First-principles data

Task: estimate the HISS result for Ru2RhNiAl4 in Pmm2 (-3% uniaxial strain along [100], other dimensions held).
Answer: density of states within about 0.2 eV of the Fermi level 0.139 states/eV per atom, energy relative to the unstrained cell 15.19 meV/atom and uniaxial stress, positive in tension -13.07 GPa

Q: What does WC give for YCo2Si2 (yttrium cobalt silicide) in I4/mmm (at the lattice parameters of YAu2Si2)?
A: The theoretical band gap is 0.00 eV.

Task: estimate the PBEsol result for TiS (titanium sulfide) in P6_3/mmc ([11-20], [1-100] shear strain component = +3%).
Answer: lowest optical phonon at the zone centre (negative if imaginary) 251.5 cm⁻¹

Task: estimate the WC result for Ag2PbGeS2Se2 in C2 (remark: doubtful: it includes the strain energy of another functional's geometry).
Answer: formation energy -0.27 eV per atom

Task: estimate the r2SCAN+D3(BJ) result for In4SeS3 in Cm (-0.5% biaxial strain in the (100) plane).
Answer: volume 27.2 Å³ per atom

Task: estimate the SOGGA result for ScGaAl2N4 in R3m (+0.75% biaxial strain in the (0001) plane).
Answer: volume 11.7 Å³ per atom

Task: estimate the HSE06 result for GaGeP in P3m1 (+4.5% shear strain between [0001] and [11-20]).
Answer: theoretical smallest direct gap 1.460 eV, energy relative to the unstrained cell 6.767 meV/atom and shear stress 2.262 GPa

Task: estimate the r2SCAN+D3(BJ) result for ordered Rb0.5Li0.5I in Cmcm.
Answer: formation energy -1.75 eV per atom

Task: estimate the HSE06 result for SrTiSb (strontium titanium antimonide) in I4/mmm (+1% (110) biaxial strain).
Answer: density of states within about 0.2 eV of the Fermi level 0.608 states/eV per atom, energy relative to the unstrained cell 1.798 meV/atom and mean in-plane stress, positive in tension 0.985 GPa

Task: estimate the r²SCAN result for KInO2 (potassium indium oxide) in P-3m1.
Answer: formation energy -1.79 eV per atom

Task: estimate the r2SCAN+SOC result for intermetallic Ta4Pd3Pt3 in Cmmm.
Answer: formation energy -0.49 eV per atom

Task: estimate the PBEsol result for In2AlP2As in P3m1 (-0.5% (0001) biaxial strain).
Answer: volume 24.4 Å³ per atom

Q: What does HSE06 give for Y3AgO6 (yttrium silver oxide) in P2/m?
A: The electron effective mass is 0.98 electron masses.

Q: What does HSE06 give for CaSbNO2 in Ima2?
A: The theoretical band gap is 1.63 eV.

Task: estimate the HSE06 result for BaSrPdGa in R3m.
Answer: elastic constant C13 8.87 GPa, elastic constant C33 19.82 GPa, elastic constant C44 2.84 GPa, Poisson's ratio (Hill average) 0.401, longitudinal speed of sound in a polycrystal 2.292 km/s and transverse speed of sound in a polycrystal 0.930 km/s

Task: estimate the r2SCAN+D3(BJ) result for Si2CGe in Fmm2 (-1.6% uniaxial strain along [001]).
Answer: theoretical band gap 0.00 eV

Q: What does HISS give for Pd2InF8 (palladium indium fluoride) in C2/m (remark: without LO-TO splitting)?
A: The highest zone-center phonon is 633 cm⁻¹.

Task: estimate the PBEsol result for HfNb3Mo2N6 (hafnium niobium molybdenum nitride) in P3m1.
Answer: density of states within about 0.4 eV of the Fermi level 0.400 states/eV per atom, shear modulus (Hill average) 149.4 GPa, Young's modulus (Hill average) 390.3 GPa, elastic constant C11 586.6 GPa, elastic constant C12 216.8 GPa and elastic constant C13 201.2 GPa

Q: What does LDA give for Hf2WSn3 in R-3m?
A: The volume is 20.1 Å³ per atom.

Task: estimate the r2SCAN+D3(BJ)+SOC result for Ag2AlGaS2Te2 in P1.
Answer: formation energy -0.55 eV per atom

Q: What does PBEsol give for CsNaZn2P2 (cesium sodium zinc phosphide) in P-3m1?
A: The elastic Debye temperature is 301.7 K.

Task: estimate the PBEsol result for Mg6GeO8 in Fm-3m (-4.5% (001) biaxial strain).
Answer: volume 9.3 Å³ per atom

Q: What does r²SCAN give for LuIrSi3 (lutetium iridium silicide) in I4mm?
A: The volume is 16.6 Å³ per atom.

Task: estimate the PET-OMAD-S (machine-learned potential) result for intermetallic CaPdZnGa in R3m.
Answer: elastic constant C44 19.23 GPa, Poisson's ratio (Hill average) 0.310, longitudinal speed of sound in a polycrystal 3.931 km/s, transverse speed of sound in a polycrystal 2.061 km/s and elastic Debye temperature 252.5 K